* CoFeCl4 in P-42c: r²SCAN+U+rVV10 calculated least direct gap 2.88 eV
* trigonal CuBaTeO6 in P312, No. 149: HSE calculated least direct gap 1.74 eV, calculated band gap with spin-orbit coupling 1.61 eV